Crystal	Symmetry	System	Functional	Remark	Result
ZnAl2O4 spinel	Fd-3m	-0.8% biaxial strain in the (001) plane	DFT (PBE)	doubtful: the differences between the cells may be largely numerical noise or rounding	m<sub>e</sub>* 0.34 m0
Co<sub>2</sub>Ni<sub>6</sub>Si<sub>3</sub>Ge	P3m1	-	PET-OMat-S (machine-learned potential)	-	E<sub>form</sub> -0.40 eV/atom
ScBa2TaO6	Pmm2	-	DFT (PBE)	-	volumetric mass density 6.891 g/cm3; mean nearest-neighbor separation 2.170 Å; a 4.126 Å; lattice parameter b 8.378 Å; length of lattice vector c 4.159 Å; average distance from the Ba site to its 6 nearest neighbors 2.846 Å
bcc elemental tantalum	-	at p = 4 GPa	r2SCAN meta-GGA	-	mean density of states in a window of roughly ±0.2 eV centred on E<sub>F</sub> 1.238 states/eV per atom; average band velocity magnitude at E<sub>F</sub> 6.272 10⁵ m/s